Simulation summary

amorphous 1:4:1 indium-gallium-zinc oxide, O atom (bonded to 3 Ga; 3.58 Å from the defect) at interstitial H (charge -1; as a hydroxyl; nearest metals Ga at 2.5 Å, Zn at 2.7 Å, In at 2.7 Å, Ga at 3.0 Å and In at 3.0 Å)
functional: r2SCAN
remark: not checked against measurements; a learned potential made the glass; it may ionize in a larger cell; metals trap two of the electrons, and in HSE06 such forms are almost never as stable as charge +1; includes a lasting rearrangement of the glass; without the cell's charged background, about 0.2 eV higher per unit of positive charge; with the core hole its sign may differ
initial-state O 1s core-level shift (CLS) from the mean O binding energy in the defect-free film: 0.69 eV
initial-state O 1s core-level binding energy shift relative to the same atom in the defect-free structure: 0.11 eV

amorphous indium zinc oxide with an atomic In:Zn ratio of 2:1, O atom (bonded to 2 In and 2 Zn; 3.45 Å from the defect) at an O vacancy (charge +2; the missing O was bonded to 3 In and 1 Zn; nearest metals In at 2.3 Å, Zn at 2.4 Å, In at 2.7 Å, In at 2.8 Å and In at 3.0 Å)
functional: r2SCAN
remark: not checked against measurements; a learned potential made the glass; includes a lasting rearrangement of the glass; without the cell's charged background, about 0.2 eV higher per unit of positive charge; with the core hole its sign may differ
initial-state O 1s core-level shift (CLS) from the mean O binding energy in the defect-free film: 0.39 eV
initial-state O 1s core-level binding energy shift relative to the same atom in the defect-free structure: 0.38 eV

amorphous gallium zinc oxide with an atomic Ga:Zn ratio of 1:1, O atom (bonded to 2 Ga and 1 Zn; 2.99 Å from the defect) at an O vacancy holding two H (charge +2; as one H on metal and a hydroxyl; the missing O was bonded to 2 Ga and 1 Zn; nearest metals Ga at 1.7 Å, Ga at 1.9 Å, Zn at 2.3 Å, Zn at 2.7 Å and Ga at 3.4 Å)
functional: r2SCAN
remark: not checked against measurements; a learned potential made the glass; without the cell's charged background, about 0.2 eV higher per unit of positive charge; with the core hole its sign may differ
initial-state O 1s core-level shift (CLS) from the mean O binding energy in the defect-free film: -0.01 eV
initial-state O 1s core-level binding energy shift relative to the same atom in the defect-free structure: 0.15 eV